{"compound": "Cu5SnO4(BO3)2", "space_group": "P21/c", "method": "HSE", "calculated band gap with SOC [eV]": 3.39}
{"compound": "LuNi2Si2", "space_group": "#139", "method": "r²SCAN", "spectral width of the indefinite-permittivity range [eV]": 0.00, "mean imaginary dielectric constant ε₂ due to interband transitions at wavelengths of 800 to 2500 nm": 29}
{"compound": "Rb2TbDyS4", "space_group": "#10", "method": "r2SCAN+rVV10", "conduction-band effective mass [m_e]": 0.54}
{"compound": "Mg5Ir", "space_group": "#12", "method": "r²SCAN", "compression modulus [GPa]": 52}
{"compound": "MgFe2SbO6", "space_group": "#1", "method": "r2SCAN+U shifted to the HSE06 gap", "calculated onset energy in excess of the band gap Eg [eV]": 1.22, "absorption threshold for vertical transitions at α = 10 μm⁻¹ [eV]": 2.85, "α_dir(589 nm) [per μm]": 0.00, "ideal solar cell efficiency for a 0.5 μm thick absorber with direct absorption only [%]": 5.1}
{"compound": "La8CoSn2", "space_group": "C2/m", "method": "r²SCAN", "Sn 5s PDOS per atom integrated over occupied states": 1.3, "band center ε_5s − EF of occupied Sn states [eV]": -7.20, "Sn 5p PDOS per atom integrated over occupied states": 2.8, "band center ε_5p − EF of occupied Sn states [eV]": -1.98}
{"compound": "YbNi5", "space_group": "P6/mmm", "method": "r²SCAN", "ε1 at 633 nm": -8.7, "imaginary part of the dielectric function at 633 nm": 21}
{"compound": "C20H28N2O4", "space_group": "#2", "method": "r²SCAN", "r²SCAN energy gap without spin-orbit interaction [eV]": 2.80}
{"compound": "NbV5Ru4", "space_group": "#123", "method": "r²SCAN", "density of electronic states at εF [per eV per atom]": 0.86}
{"compound": "BaAu2Te2S6", "space_group": "#2", "method": "r2SCAN+rVV10", "compression modulus [GPa]": 10}
{"compound": "K2Hg2CdSe4", "space_group": "#12", "method": "r2SCAN+rVV10", "K 3p PDOS per atom integrated over occupied states": 6.0, "potassium 3p band centre (filled states only, valence band top at zero) [eV]": -13.82, "Hg 5d PDOS per atom integrated over occupied states": 10, "mercury 5d band centre (filled states only, valence band top at zero) [eV]": -6.69, "Cd 4d PDOS per atom integrated over occupied states": 10, "cadmium 4d band centre (filled states only, valence band top at zero) [eV]": -8.41}
{"compound": "CaNi3B2", "space_group": "#191", "method": "r²SCAN", "V/N [Å^3/atom]": 10.9}